When Ca₅Sn₂ in #72 is calculated with r²SCAN, the states at the Fermi level is 0.054 per eV per atom.
When Tl₂B₂S₅ in #63 is calculated with HSE, the computed band gap is 2.88 eV.